[PBEsol] Pt3RhCa2 (space group R-3m): average DOS within approximately ±0.4 eV of the Fermi level = 0.527 states/eV per atom
[HSEsol] Nb3B2 (space group P4/mbm), Zn incorporated on the Nb sublattice (ZnNb) (12-fold site), 1 out of 18: average DOS within approximately ±0.4 eV of the Fermi level = 0.251 states/eV per atom
[AM05] Sn3TaS8 (space group P2/m), Se incorporated on the S sublattice (SeS) (site 1 of 4), 1 out of 16: average DOS within approximately ±0.4 eV of the Fermi level = 0.173 states/eV per atom
[PBEsol] SnZn2Co2Si (space group Amm2): average DOS within approximately ±0.4 eV of the Fermi level = 0.596 states/eV per atom
[r2SCAN] Zn2Ti2InSc3N2 (space group Fmmm): average DOS within approximately ±0.4 eV of the Fermi level = 0.596 states/eV per atom
[optB86b-vdW] NbTa2CN2 (space group P3m1): average DOS within approximately ±0.4 eV of the Fermi level = 0.420 states/eV per atom
[LDA] Ti2BN (space group Cmcm): average DOS within approximately ±0.4 eV of the Fermi level = 0.387 states/eV per atom
[vdW-DF3-opt1] Sc2S (space group P63mc), neutral Sc vacancy (VSc) (site 1 of 2), 24-atom supercell: average DOS within approximately ±0.4 eV of the Fermi level = 0.948 states/eV per atom
[PBEsol] HfTiMoCu (space group P4mm), neutral Hf vacancy, 32-atom cell: average DOS within approximately ±0.4 eV of the Fermi level = 0.911 states/eV per atom
[PBEsol] La6GeTe5 (space group C2/m), Se incorporated on the Te sublattice (SeTe) (site 3 of 3), 1 out of 15: average DOS within approximately ±0.4 eV of the Fermi level = 0.564 states/eV per atom
[HSE06] Cu13Au3 (space group Amm2), neutral Au vacancy (VAu) (next to 1 Au and 11 Cu), 32-atom supercell: average DOS within approximately ±0.4 eV of the Fermi level = 0.237 states/eV per atom
[PBEsol] WMoO4 (space group C2/m), Sb substituting for Mo, 1 in 6: average DOS within approximately ±0.4 eV of the Fermi level = 0.336 states/eV per atom
[HSE06] GaTi2C (space group R3m), Si incorporated on the C sublattice (SiC), 1 out of 7: average DOS within approximately ±0.4 eV of the Fermi level = 0.256 states/eV per atom
[optB88-vdW] fluorite-type purple gold, Ru incorporated on the Au sublattice (RuAu), 1 out of 8: average DOS within approximately ±0.4 eV of the Fermi level = 0.350 states/eV per atom
[PBEsol] rock salt zirconium monocarbide (space group Fm-3m), Cd incorporated on the Zr sublattice (CdZr), 1 out of 16: average DOS within approximately ±0.4 eV of the Fermi level = 0.248 states/eV per atom
[TM] L12 Pt3In (space group Pm-3m): average DOS within approximately ±0.4 eV of the Fermi level = 0.679 states/eV per atom
[r2SCAN] CoMnCrSi (space group F-43m) (remark: doubtful: the run may have ended in a false, metastable or unconverged electronic or spin state): average DOS within approximately ±0.4 eV of the Fermi level = 0.565 states/eV per atom, electron spin polarization in an energy window around E_F = -0.23 %, largest local magnetic moment (spin contribution) = 3.458 Bohr magnetons
[PBEsol] ruthenium trioxide (space group P6322), S incorporated on the O sublattice (SO), 1 out of 18: average DOS within approximately ±0.4 eV of the Fermi level = 0.492 states/eV per atom
[HSE06] Hf3BaN4 (space group P63/mmc): average DOS within approximately ±0.4 eV of the Fermi level = 0.229 states/eV per atom
[PBEsol] NbTa2N3 (space group P63/mmc): average DOS within approximately ±0.4 eV of the Fermi level = 0.272 states/eV per atom
[PBEsol] Ni2MgP2 (space group I4/mmm), Al incorporated on the Ni sublattice (AlNi), 1 out of 10: average DOS within approximately ±0.4 eV of the Fermi level = 0.331 states/eV per atom
[MS-B86bl] NbTa2ZrN4 (space group P-6m2), neutral H at an interstitial site (H_i), 32-atom supercell: average DOS within approximately ±0.4 eV of the Fermi level = 0.236 states/eV per atom
[optB88-vdW] SnTaHfS6 (space group P3m1): average DOS within approximately ±0.4 eV of the Fermi level = 0.239 states/eV per atom
[r²SCAN+D3(BJ)-ATM] Sn5TeSe5 (space group P-1), S incorporated on the Se sublattice (SSe) (site 1 of 3), 1 out of 15: average DOS within approximately ±0.4 eV of the Fermi level = 0.390 states/eV per atom